Simulation summary

loss of one H atom from adsorbed CH3CHNH to the Pt(111) surface, leaving CH3CNH* and H* by rev-vdW-DF2 (remark: this method missed its lab check) -> Ea from the adsorbed reactant 0.68 eV, transition-state energy relative to the gas-phase reactant -0.82 eV
gas-phase proton-transfer ligand exchange between VOCl3 and (CH3)3CNH2 forming VO((CH3)3CNH)Cl2 + HCl by r2SCAN-D4//ωB97X-D3(BJ) (remark: the same calculation in ωB97M-V missed its lab check on transition metals' reaction enthalpies) -> ΔHr(T = 298 K) 0.6 kJ/mol